With r²SCAN, we obtain for Nb5Mo3 (#65) a ρ(300 K) of 8.7 μΩ cm.